- HfTi2S4Se2 (P-3m1, trigonal): r2SCAN+D3(BJ) (remark: without LO-TO splitting) top zone-centre optical mode 358 cm-1
- WNbCSn (P-3m1, trigonal): DFT (PBEsol) lowest optical phonon frequency at Γ (imaginary shown as negative) 55.45 cm-1, phonon resistivity ρph perpendicular to c at T = 300 K 26.98 μΩ-cm, 300 K lattice-scattering resistivity along c 51.79 μΩ-cm, electron-phonon mass enhancement parameter λ 0.671, average distance an electron travels between collisions at 300 K 3.917 nm
- YSi2NbO8 (I-4m2, tetragonal), same cell size and shape as LaSi2NbO8: sX-LDA calculated E_gap 3.69 eV
- zircon-type scandium vanadate: DFT-LDA (remark: doubtful: it includes the strain energy of another functional's geometry) formation energy per atom -3.22 eV atom⁻¹
- Ti2SiSb3 (P-4m2): DFT (PBEsol) average DOS within approximately ±0.2 eV of the Fermi level 0.377 states/eV per atom, Hill-averaged shear modulus GH 75.44 GPa, Hill-averaged Young's modulus 183.0 GPa, elastic modulus C11 192.4 GPa, elastic modulus C12 75.58 GPa, elastic modulus C13 49.70 GPa
- ScGaAlN3 (I4mm, tetragonal), P = 5 GPa: r2SCAN meta-GGA volume change -2.076 %
- Zn2CdGe3As6 (C2, monoclinic): DFT (PBEsol) calculated E_gap 0.00 eV
- Ru3Cu2Al5 (P2/m, monoclinic): MACE-MPA-0 (machine-learned potential) lowest optical phonon frequency at Γ (imaginary shown as negative) 105.7 cm-1